L11 PtCu by r2SCAN meta-GGA → mean Bader effective charge Q$_B$ of Pt -0.34 e, mean Bader effective charge Q$_B$ of Cu 0.34 e